Simulation summary

At the r2SCAN level, V4Se3S [P-6m2] shows an average volume per atom of 17.8 Å³ per atom.